Calculations on V_O defect in the interface region of a-HfO2 on a-In3GaZn2O8 (a-HfO2 side, 5.5 Å from interface 1, site with 4 Hf nearest neighbors) with HSE06 (remark: one site in one model; shallow levels aren't counted; a nearby site is lower; a lower state of another sort isn't counted; a lower structure may be missing) yield a stable charge across the gap of amorphous In3GaZn2O8 of 2 e.
Calculations on V_O defect in the interface region of a-Al2O3 on a-In3GaZn2O8 (0.4 Å into the a-Al2O3 from interface 1) with r²SCAN (remark: one site in one model; shallow levels aren't counted; a lower structure may be missing) yield a stable charge across the gap of amorphous In3GaZn2O8 of 2 e.